BiInO₆SbSc (R3, #146)
functional: MACE-MPA-0 (machine-learned potential)
bulk modulus: 56 GPa

hR24-WB3 (R-3m)
functional: DFT (PBEsol)
bulk modulus: 300 GPa

C₂HfN₂V₃ (P3m1, #156)
functional: MACE-MPA-0 (machine-learned potential)
bulk modulus: 265 GPa

HfInIr₂ (P4/mmm, #123)
functional: DFT (PBEsol)
bulk modulus: 220 GPa